Calculated properties

At the DFT-HSE06 level, orthorhombic Ti2MoWGe4Si4 [C222, orthorhombic] shows a D(E) averaged from about 0.4 eV below to about 0.4 eV above E_F of 0.231 states/eV per atom.
According to DFT-HSE06, tetragonal gallium bismuthide (GaBi) [P4/nmm, tetragonal] (remark: doubtful) has a D(E) averaged from about 0.4 eV below to about 0.4 eV above E_F of 0.200 states/eV per atom.
At the HISS level, Ti3AlCN MAX phase [P-3m1, trigonal] shows a D(E) averaged from about 0.4 eV below to about 0.4 eV above E_F of 0.326 states/eV per atom.
At the vdW-DF2 level, monoclinic Mo2WRu3Ni6 [C2/m, monoclinic] shows a D(E) averaged from about 0.4 eV below to about 0.4 eV above E_F of 1.025 states/eV per atom.
At the r²SCAN+D4 level, orthorhombic CaMg [Cmmm, orthorhombic] shows a D(E) averaged from about 0.4 eV below to about 0.4 eV above E_F of 0.766 states/eV per atom.
At the DFT-PBEsol level, tetragonal Ca6AgAuAl4 [I4/mmm, tetragonal] shows a D(E) averaged from about 0.4 eV below to about 0.4 eV above E_F of 0.542 states/eV per atom.
According to r²SCAN+rVV10, tetragonal Co2CrS4 [P-42m, tetragonal] (remark: doubtful) has a D(E) averaged from about 0.4 eV below to about 0.4 eV above E_F of 0.722 states/eV per atom, a spin polarisation near the Fermi level of -29.03 % and a maximum site-projected spin moment of 1.814 μ_B.
According to DFT-HSE06, tetragonal ZrTi2ZnIn2 [I4/mmm, tetragonal] has a D(E) averaged from about 0.4 eV below to about 0.4 eV above E_F of 0.610 states/eV per atom.